First-principles data

Calculations on Cu$_{4}$ScGd (space group Pmma) with DFT (PBE) yield a maximum on-site magnetic moment of 6.99 μ_B, a μ_0M_s of 0.00 T, a magnitude of the spin polarization at the Fermi level of 0.0 % and a min(E$_{non}$-FM) − E$_{FM}$ of -5 meV per magnetic atom.
With PBEsol+U+V, we obtain for MnRb$_{2}$Cl$_{5}$ (space group P4/mmm) (element: Mn) an average U value from linear response theory of 5.99 eV, a metal–ligand Hubbard ⟨V⟩ (LR) of 0.30 eV and a d-state share of the valence band edge calculated with PBEsol+U+V of 7 %.
With r2SCAN+rVV10, we obtain for Sc$_{3}$CNF$_{2}$ (space group R3m) a crystal density of 3.91 g/cc, a decomposition energy ΔE$_{d}$ (compound minus competing phases) of 35 meV/atom and an atomisation energy per atom of 6.41 eV/atom.
Calculations on LuAgCs$_{2}$Br$_{6}$ (space group Fm$\bar{3}$m) with hybrid DFT (HSE06) yield a computed VBM–CBM gap of 4.27 eV.
With DFT (r2SCAN), we obtain for Ti2O (space group Pnnm) a crystal density of 5.14 g/cc, a decomposition energy ΔE$_{d}$ (compound minus competing phases) of 5 meV/atom, an atomisation energy per atom of 6.04 eV/atom and a density of states at the Fermi level of 0.29 per eV per atom. In experiments on Ti2O (hexagonal, P-3m1), the density is 5 g/cm³ (X-ray density).
Calculations on ReCuO$_{4}$ (space group C2) with DFT (r2SCAN) yield a magnetic moment of 0.00 μ_B/atom.
Calculations on CrAlNaF$_{6}$ (space group Pc) with r2SCAN+U yield a crystal density of 3.39 g/cc and a decomposition energy ΔE$_{d}$ (compound minus competing phases) of 35 meV/atom.
With DFT (r2SCAN), we obtain for FeTaB (space group P$\bar{6}$2m) (non-spin-polarized) an incompressibility of 309 GPa.
Calculations on InCa$_{2}$KBr$_{6}$ (space group Amm2) with r2SCAN+rVV10 yield a volume of 31.5 Å^3/atom.
Calculations on LiNaSO$_{4}$ (space group I$\bar{4}$) with G0W0 with spin-orbit coupling yield a computed VBM–CBM gap of 9.79 eV.
With PBEsol+DMFT at 600 K with a fixed double counting, paramagnetic, we obtain for V$_{2}$CoO$_{4}$ (space group Fd$\bar{3}$m) (double counting: fixed, kelvin: 600) a gap in the paramagnetic DMFT spectral function of 0.0 eV, a largest long-lived local moment along one axis in paramagnetic DMFT of 2.7 μ_B and a largest unscreened (instantaneous) local moment along one axis within DMFT of 2.79 μ_B.
With derived from the RPA on formation and cohesion (on PBEsol's orbitals), we obtain for TiCoB (space group P-62m) a gravimetric heat of formation (RPA, exothermic positive) of 1.694 kJ/g.
Calculations on NiMo2O6 (space group C2/m) with r2SCAN+U yield a ΔE$_{f}$ of -1.71 eV/atom.
Calculations on Cr$_{3}$Fe$_{2}$MgO$_{8}$ (space group R$\bar{3}$m) with PBE+U yield a crystal density of 4.62 g/cc.
Calculations on RbAuF4 (space group I4/mcm) with HSEsol yield a computed minimum direct band gap of 4.90 eV, a crystal density of 5.27 g/cc and a decomposition energy ΔE$_{d}$ (compound minus competing phases) of -120 meV/atom. When RbAuF4 (I4/mcm) is measured, the density is 5.25 g/cm³ (KBrF4 type, powder, X-ray density).
Calculations on ReCrCs$_{4}$P$_{4}$ (space group C2/m) with r2SCAN+rVV10 yield a crystal density of 4.58 g/cc, an atomisation energy per atom of 3.41 eV/atom and a density of states at the Fermi level of 0.461 per eV per atom.